Computed values

Al(CH$_{3}$)$_{2}$Cl(ads) on RuAl(100) (Al-term., 6.5 CH$_{3}$/nm² preadsorbed), supercell area of 1.07 nm²
functional: rev-vdW-DF2
remark: this method missed its lab check on clean surfaces; an adsorbed state may be short-lived; it binds differently on the clean surface
change in adsorption energy relative to the clean surface (positive = weaker binding): 1.29 eV

slab of Ge(110) whose top-layer atoms are each capped with one H, etch step (*Ge)(*GeH)2GeF + HF(g) → (*GeH)2GeF2 + *GeH (HF breaking the Ge-Ge back bond), cell area 1.36 nm²
functional: HSE06-D3(BJ)//r²SCAN+rVV10
remark: r2SCAN+rVV10 missed its lab check on barriers
forward barrier from the adsorbed state: 1.90 eV
ΔE‡ measured from the separated reactants: 1.50 eV
reverse barrier: 1.37 eV

amorphous GaZnO_x (Ga/Zn = 2/1), Zn atom (bonded to 4 O; 1.76 Å from the defect) at an O vacancy (charge +2; the missing O was bonded to 2 Ga and 1 Zn; nearest metals Zn at 1.8 Å, Ga at 2.1 Å, Ga at 2.6 Å, Zn at 3.0 Å and Ga at 3.3 Å)
functional: r2SCAN
remark: not checked against measurements; a learned potential made the glass; without the cell's charged background, about 0.2 eV higher per unit of positive charge; with the core hole its sign may differ
initial-state Zn 1s binding energy relative to the average for zinc in the defect-free film: 0.34 eV
ΔE$_{B}$(Zn 1s, initial state) with respect to the same site in the defect-free cell: 0.26 eV

alpha-Al$_{2}$O$_{3}$, Ge$_{Al}$-C$_{O}$ associate, charge 0, spin 1/2, about C1 symmetry, nucleus: O with 1 Ge at 1.89 Å and 3 Al at 1.89 to 1.97 Å, 2.92 Å from the atom with the most spin
functional: DD-PBE0 on HSE06 geometries
¹⁷O hyperfine coupling (A$_{xx}$ + A$_{yy}$ + A$_{zz}$)/3: -9.46 MHz
A$_{dip}$(¹⁷O) (A∥ = A$_{iso}$ + 2A_dip): -2.88 MHz
¹⁷O quadrupolar coupling constant C$_{Q}$: -3.56 MHz
local spin population from Voronoi analysis: 0.016 electrons

OH-terminated α-cristobalite SiO$_{2}$(101) with 4.9 OH nm⁻² as single silanols, reaction Y-O-H* + Ti(OMe)4 → Y-O-Ti(OMe)3* + MeOH (next cycle's ligand exchange; following O-H* + YCp3 → O-Y(C5H5)2* + CpH and then O-Y(C5H5)2* + H2O → O-Y(C5H5)(OH)* + CpH and then O-Y(C5H5)(OH)* + H2O → O-Y(OH)2* + CpH; the grafted Y is bonded to three O and one OH of the surface), cell area 1.63 nm²
functional: r²SCAN+rVV10
remark: a surface group had already gained or lost an atom, unlike in the equation; the reference surface relaxed to a lower form; the starting fragment isn't quite the equation's
ε$_{HOMO}$ of the product slab relative to the vacuum level after removal of any volatile product: -6.74 eV
slab LUMO energy relative to vacuum after the reaction step (any gaseous product removed): -1.78 eV
change in outward dipole moment per cell from the pre-reaction to the post-reaction surface (any gaseous product removed): -0.19 e Å

reaction Al(CH3)3* → Al(CH3)2* + CH3* on Al/Sc-terminated Al3Sc(111) precovered with 2.5 (MeCp) per nm², supercell area of 2.03 nm²
functional: rev-vdW-DF2
remark: this method missed its lab check on clean surfaces' barriers; the surface itself rearranges; the layer rearranges into a higher form than its reference, and a lower one may exist; may include a further rebuilding of the surface; any barrier to entering the layer is left out
TS energy vs. gas-phase reactant: -0.17 eV

h-BN, V$_{B}$-C$_{B}$ associate, at the measured lattice, charge 0, spin 1, about Cs symmetry, nucleus: N with 3 B at 1.44 to 1.46 Å, 2.39 Å from the atom with the most spin
functional: r²SCAN on HSE06 geometries
remark: not fully relaxed; in a test radical the isotropic part was over 25% off the all-electron value
isotropic part of the nitrogen-14 hyperfine tensor: 7.29 MHz
axial part b of the ¹⁴N hyperfine interaction (A∥ = a$_{iso}$ + 2b): 1.36 MHz

(2×1)-reconstructed Si(100) surface with one Si–OH and one Si–H per dimer, all Si–OH on the same side of the row, surface Si atom (bonded to O and 2 Si, and to Cl of the adsorbate; 1.5 Å below the adsorbate-free surface's top heavy atom) beside reacted PCl3 (split into Cl2P (on Si) and Cl (on Si)), coverage 0.85 × 10¹⁴ cm⁻²
functional: HSE06 ΔSCF on r²SCAN+rVV10 geometries
remark: its lab check passed, but had no case like this; the surface is metastable, as it has a lower form; other products may be lower
Si 2p3/2 BE (vs. E$_{vac}$ of the adsorbate-free surface, one-point calibration to experiment): 105.54 eV
binding energy offset of the silicon 2p3/2 photoemission peak from the substrate's own peak: 1.85 eV

hexagonal GaN, Zn$_{Ga}$-Ca$_{Ga}$ associate, charge -1, spin 1/2, about Cs symmetry, nucleus: Ga with 4 N at 1.94 to 1.95 Å, 3.35 Å from the atom with the most spin
functional: HSE06
remark: the isotropic part lacks core polarization
A$_{iso}$(⁶⁹Ga): -8.04 MHz
Ga-69 dipolar hyperfine constant A$_{dip}$ (A∥ = A$_{iso}$ + 2A_dip): 0.49 MHz

bare (110)-oriented Mo, band of the symmetric C-H stretch of CH3 bonded to N (one mode per cell) at the reacting site after the step NMe2* → MeN=CH2* + H* (earlier: NMe2 is adsorbed alone), 1.1 nm² surface cell
functional: PBEsol
remark: such values missed their lab check in r2SCAN+rVV10; the product may have lower forms
harmonic vibrational wavenumber ν̃: 2907 1/cm

ordered AlSb$_{0.5}$As$_{0.5}$ [P$\bar{4}$m2, no. 115], Be$_{Al}$ center, ordered compound, μ$_{i}$ set to the pure elements
functional: rev-vdW-DF2 with HSE06 band edges
remark: not checked against measurements
formation energy with the Fermi level at midgap: 0.70 eV
q minimizing the formation energy E$_{f}$(q) at E$_{F}$ = E$_{g}$/2 above the VBM: -1 e

baddeleyite-type HfO$_{2}$, Ta$_{Hf}$-C$_{O}$ associate, charge +2, spin 1/2, on the O site with 3 Hf at a mean 2.08 Å, about C1 symmetry, nucleus: Hf with 6 O at 2.06 to 2.24 Å and 1 C at 2.28 Å, 2.28 Å from the atom with the most spin
functional: DD-PBE0 on HSE06 geometries
remark: hardly checked against measurements for such a metal; the isotropic part lacks core polarization
isotropic component of the ¹⁷⁷Hf hyperfine tensor: -13.1 MHz
dipolar ¹⁷⁷Hf hyperfine coupling constant T (A∥ = a$_{iso}$ + 2T): 0.90 MHz